We ran optB88-vdW//r²SCAN+rVV10 on the reaction O-H* + Ru(EtCp)(NC4H4) → O-Ru(EtCp)* + pyrrole (Ru(EtCp)(NC4H4) = (ethylcyclopentadienyl)(pyrrolyl)ruthenium) on a-HfO2 slab with 6.7 surface OH per nm² (simulation cell cross-section 1.19 nm²) (remark: not checked against measurements; one patch of a glass that a learned potential made) and found that its reaction energy (from the separated reactants to the adsorbed products) is -0.47 eV, its reaction energy (from the separated reactants to the separated products) is 0.24 eV, its reaction energy (from the separated reactants to the separated products, with the surface annealed) is 0.16 eV and its desorption energy of the gaseous product is 0.70 eV.

When the dissociation of adsorbed CHCC into adsorbed CH and C2 on the Si-terminated TaSi2(10-12) surface is calculated with optB88-vdW//rev-vdW-DF2 (remark: not checked against measurements; the surface itself rearranges), the reaction energy (each species adsorbed separately) is 0.38 eV.

When SiH3N(C(CH3)(NCH(CH3)2))(CH(CH3)2)* → iPr-amd* + SiH3* on Co(0001) (iPr-amd: N,N'-diisopropylacetamidinate) is calculated with r²SCAN+rVV10//rev-vdW-DF2 (remark: not checked against measurements), the reaction energy (each species adsorbed separately) is -2.35 eV.

When the reaction SiPh(OMe)3 → C9H13O3Si* + H* (by C-H scission; SiPh(OMe)3 = trimethoxy(phenyl)silane) on pristine W(110) (simulation cell cross-section 1.13 nm²) is calculated with r²SCAN+rVV10 (remark: not checked against measurements), the reaction energy (from the separated reactants to the adsorbed products) is -4.86 eV.

We ran RPBE//rev-vdW-DF2 on the reaction Mo((CH3)3CN)2(N(CH3)2)2* → Mo((CH3)3CN)(N(CH3)2)2* + (CH3)3CN* on Si-terminated Mo3Si(110) (remark: this method puts whole depositions too far uphill) and found that its reaction energy (each species adsorbed separately) is -1.03 eV.

When the reaction Al(Me-amd)(C2H5)2* → Al(C2H5)2* + Me-amd* on Al-terminated θ-CuAl2(001) (Me-amd: N,N'-dimethylacetamidinate) is calculated with RPBE//rev-vdW-DF2 (remark: this method puts whole depositions too far uphill), the reaction energy (each species adsorbed separately) is -0.27 eV.

We ran RPBE//rev-vdW-DF2 on the dissociation of adsorbed SiOH into adsorbed OH and Si on Ru(10-11) (remark: not checked against measurements) and found that its reaction energy (each species adsorbed separately) is 0.74 eV.

When the reaction Si(nPr)(OMe)3 → Si(nPr)(OMe)2* + OMe* (Si(nPr)(OMe)3 = trimethoxy(propyl)silane) on a-TiO2 slab with 4.1 surface OH per nm² (simulation cell cross-section 1.46 nm²) is calculated with rev-vdW-DF2//r²SCAN+rVV10 (remark: not checked against measurements; one patch of a glass that a learned potential made), the reaction energy (from the separated reactants to the adsorbed products) is -1.31 eV.

We ran rev-vdW-DF2//r²SCAN+rVV10 on the etch step F2(g) → F (on a further Si) + F (on the site's own Si), with the surface's Ge-Si (the named bond) parted (the first reaction of F2 near the Si-Ge back bond of (*Ge)2(*GeH)SiH) on Si0.5Ge0.5(100)-(2×1):H (one H per dimer atom) (at a site with one Ge that starts bonded to Si at 2.39, Si at 2.40, Si at 2.44 and Ge at 2.45 Å, 1.22 nm² cell) (remark: not checked against measurements; one random arrangement of the alloy) and found that its reaction energy (from the separated reactants to the product) is -5.71 eV.

We ran optB88-vdW//r²SCAN+rVV10 on the reaction [C4H7O]* + MoCl5 → Cl* + [C4H7O]MoCl4* at a full inhibitor layer of butanal (bound by butanal → C4H7O* + ½ H2; 5.9 per nm²), less one molecule per cell, on bare Mo(110) (1.54 nm² cell) (remark: not checked against measurements) and found that its reaction energy (from the separated reactants to the adsorbed products) is -1.71 eV.

We ran optB88-vdW//rev-vdW-DF2 on the reaction MoO(OH)Cl2* + H* → MoOCl2* + H2O* on Mo/N-terminated β-Mo2N(001) (remark: this method puts whole depositions too far uphill) and found that its reaction energy (each species adsorbed separately) is 1.47 eV.

We ran rev-vdW-DF2 on the reaction IrO(MeCp)* → IrO* + (MeCp)* on Ir(211) (remark: this method puts whole depositions too far uphill) and found that its reaction energy (each species adsorbed separately) is -1.04 eV.

When the reaction Cu(iPr-amd)* + H* → Cu* + HiPr-amd* on Cu(111) (HiPr-amd: N,N'-diisopropylacetamidine, iPr-amd: N,N'-diisopropylacetamidinate) is calculated with RPBE//rev-vdW-DF2 (remark: this method puts whole depositions too far uphill), the reaction energy (each species adsorbed separately) is -0.19 eV.

We ran HSE06-D3(BJ)//r²SCAN+rVV10 on the reaction BH3(g) → BH2* + H* (dissociative adsorption) at the two atoms of one dimer (bare Ge and bare Ge) on clean strained Ge(001)-(2×1), ε∥ = −3.0% (periodic surface cell, 2.41 nm²) (remark: not checked against measurements; other bonds change too) and found that its reaction energy (from the separated reactants to the product) is -1.44 eV.

We ran HSE06-D3(BJ)//r²SCAN+rVV10 on the reaction Ru(tmm)(CO)3 → Ru(tmm)(CO)2* + CO (Ru(tmm)(CO)3 = tricarbonyl(trimethylenemethane)ruthenium) at a full inhibitor layer of acetic acid (bound by AcOH + OH* → C2H3O2* + H2O; 3.4 per nm²) on amorphous WO3 with 4.1 × 10¹⁴ OH/cm² (model of W native oxide) (simulation cell cross-section 1.46 nm²) (remark: not checked against measurements; one patch of a glass that a learned potential made) and found that its reaction energy (from the separated reactants to the adsorbed products) is 0.56 eV and its reaction energy (from the separated reactants to the separated products) is 0.85 eV.

When SiH2F2* → SiH2F* + F* on the Si/Ti-terminated C54-TiSi2(131) surface (lattice parameters a < b < c) is calculated with r²SCAN+rVV10//rev-vdW-DF2 (remark: not checked against measurements), the reaction energy (each species adsorbed separately) is -0.98 eV.

We ran r²SCAN+rVV10 on the reaction Cl* + H* → HCl(g) (recombinative desorption) at the two atoms of one dimer (Si-Cl and Si-H) on otherwise clean Si(001)-2×1 at ε∥ = −3.0% (periodic surface cell, 2.22 nm²) (remark: not checked against measurements) and found that its reaction energy (to the separated products) is 2.85 eV.

When the dissociation of adsorbed SiI2N(CH3)2 into adsorbed N(CH3)2 and SiI2 on the Si-terminated (112) surface of tetragonal WSi2 is calculated with RPBE//rev-vdW-DF2 (remark: not checked against measurements; a pose with a barely broken bond is lower), the reaction energy (each species adsorbed separately) is -0.39 eV.

We ran rev-vdW-DF2 on the reaction (Cp)* → cyclo[CCHCHCHCH]* + H* on Si-terminated IrSi(011) (axes b < a < c) (remark: not checked against measurements) and found that its reaction energy (each species adsorbed separately) is 0.30 eV.

When the dissociation of adsorbed CH2COH into adsorbed CHCOH and H on Rh(111) is calculated with RPBE//rev-vdW-DF2 (remark: not checked against measurements), the reaction energy (each species adsorbed separately) is -0.33 eV.

We ran HSE06-D3(BJ)//r²SCAN+rVV10 on the reaction O-H* + HfCpCl3 → O-HfCl3* + CpH (HfCpCl3 = trichloro(cyclopentadienyl)hafnium) on methylated amorphous SiO2 (a model of SiOCH), with 2.8 Si-CH3 and 1.4 OH per nm² (1.45 nm² cell) (remark: not checked against measurements; one patch of a glass that a learned potential made; the slab may have a lower form) and found that its reaction energy (from the separated reactants to the adsorbed products) is -0.87 eV, its reaction energy (from the separated reactants to the separated products) is -0.20 eV, its reaction energy (from the separated reactants to the separated products, with the surface annealed) is -0.33 eV and its desorption energy of the gaseous product is 0.68 eV.

We ran optB88-vdW//rev-vdW-DF2 on the surface reaction C2H5(a) → CH3(a) + CH2(a) on ZrSi2(021) terminated by Si (cell with c < a < b) (remark: not checked against measurements) and found that its reaction energy (each species adsorbed separately) is -0.13 eV.

We ran RPBE//rev-vdW-DF2 on CH3C(CH2)NC(a) → CH2C(CH2)NC(a) + H(a) on NiSi(111)-Ni/Si (remark: not checked against measurements; the surface itself rearranges) and found that its reaction energy (each species adsorbed separately) is 0.18 eV.

When Ta(CH3)3Cl(ads) → Ta(CH3)3(ads) + Cl(ads) on Al-terminated Al3Ta(110) is calculated with RPBE//rev-vdW-DF2 (remark: this method puts whole depositions too far uphill), the reaction energy (each species adsorbed separately) is 0.12 eV.